{"formula": "otherwise clean Si(001) 2×1", "case": "reaction SnCl3* → SnCl2* + Cl* (decomposition of an adsorbed fragment; the group's Cl moves to a surface Si atom that is three or more bonds from its site, and its Sn atom bonds to a surface Si atom that is three or more bonds from its site) at neighbouring atoms of two dimers in one row (Si-SnCl3 and Si-Cl), 2.36 nm² cell", "xc": "transition-state theory on rev-vdW-DF2//r²SCAN+rVV10", "remark": "r2SCAN+rVV10 missed its lab check on barriers; a state with two lone dangling bonds may have a lower, spin-polarized form; the surface rearranged as it relaxed", "barrier-crossing rate constant at 400 °C expressed as log10(k/s⁻¹)": 9.9, "barrier-crossing rate constant at 600 °C expressed as log10(k/s⁻¹)": 10.5, "barrier-crossing rate constant at 800 °C expressed as log10(k/s⁻¹)": 10.8, "barrier-crossing rate constant at 1000 °C expressed as log10(k/s⁻¹)": 11.1}
{"formula": "4H-carborundum", "case": "Rhᵢ center, 4H polytype, charge 0, spin 1/2, about C1 symmetry, nucleus: Si with 4 C at 1.85 to 2.01 Å and 1 Rh at 2.30 Å, 1.93 Å from the atom with the most spin", "xc": "HSE06 hybrid DFT", "remark": "the isotropic part lacks core polarization", "²⁹Si A-tensor principal component of least magnitude [MHz]": 15.1, "intermediate-magnitude principal value of the ²⁹Si hyperfine tensor [MHz]": 15.6, "largest-magnitude principal component of A(²⁹Si) [MHz]": 16.7}
{"formula": "reaction C6H6* → cyclo[CCHCHCHCHCH]* + H* on Si/Ti-terminated C54-TiSi2(131) (axes a < b < c)", "xc": "harmonic transition-state theory on RPBE//rev-vdW-DF2", "lg(k_fwd/s⁻¹) at 200 °C": -2.2, "lg(k_fwd/s⁻¹) at 300 °C": 0.4, "lg(k_fwd/s⁻¹) at 400 °C": 2.2, "300 °C reverse rate constant per site at unit coverages, log10(k/s⁻¹)": 2.4, "log10 of the reactive sticking probability at 300 °C": -16.1}
{"formula": "otherwise clean AlSb(110)", "case": "reaction Cl* + H* → HCl(g) (recombinative desorption) at two bonded surface atoms (Al-Cl and Sb-H), 1.61 nm² cell", "xc": "transition-state theory on RPBE//r²SCAN+rVV10", "remark": "r2SCAN+rVV10 missed its lab check on barriers", "decadic logarithm of the kinetic constant for passing over the barrier, k in s⁻¹, at 400 °C": 3.6, "decadic logarithm of the kinetic constant for passing over the barrier, k in s⁻¹, at 550 °C": 5.4, "decadic logarithm of the kinetic constant for passing over the barrier, k in s⁻¹, at 700 °C": 6.6}
{"formula": "t-ZrO₂ (001) slab in vacuum (P42/nmc, 6 cation layers)", "case": "indexed on a 3.6 × 3.6 × 5.2 Å cell, with 1 × (O replaced by 2 F) on each face per 26 Å² cell", "xc": "LDA on r²SCAN+rVV10 geometries", "remark": "not checked against measurements; the film left that phase as it relaxed, and what it became depends on the search; the bare film is only metastable", "formation energy of the F-substituted slab from the clean slab and HF with loss of H₂O, per O replaced by 2 F (negative if favourable) [eV]": -2.990}
{"formula": "reactant complex for gas-phase oxidative addition of HF to Ru(CO)₃ to give RuHF(CO)₃", "case": "singlet", "xc": "r²SCAN-D4//ωB97X-D3(BJ)", "remark": "not checked against measurements", "ΔH(298 K) relative to separated reactants [kJ/mol]": -57.2}
{"formula": "Langmuir–Hinshelwood step H₂* + Cl* → HCl* + H* on Cl-precovered (8.5 Cl per nm²) Co/Si-terminated CoSi(100)", "case": "1.17 nm² cell", "xc": "harmonic transition-state theory on RPBE//rev-vdW-DF2", "remark": "the surface itself rearranges; the barrier may be too high, as the path starts above the reactants' lowest state", "300 °C reverse rate constant per site at unit coverages, log10(k/s⁻¹)": -5.6}
{"formula": "2H-molybdenum(IV) telluride", "case": "Ca_Mo center", "xc": "HSE06 hybrid DFT", "shortest Ca–Te bond length, q = -3 [Å]": 2.91, "displacement of Ca from the lattice site in charge state -3 [Å]": 0.06}